Computed values

Q: What does vdW-DF-C09 give for LaAl (space group Pm-3m) (remark: without LO-TO splitting)?
A: The highest Γ-point phonon frequency is 196 1/cm.

Task: estimate the HSE06 result for chalcopyrite P₂SiZn (+1% (100) biaxial strain).
Answer: calculated lowest direct band-gap energy E_dir 2.100 eV
As measured, unstrained P2SiZn (I-42d) has a smallest direct gap of 2.96 eV (300 K, electroreflectance).